Ba2CrNbS5O (space group I4mm) / r2SCAN meta-GGA (remark: not the ground state; doubtful: the cell and its end members may not have kept one structure) / excess enthalpy over a mechanical mixture of Fm-3m Ba$_{2}$CrNbO$_{6}$ and Fm-3m Ba$_{2}$CrNbS$_{6}$ 38.88 meV atom⁻¹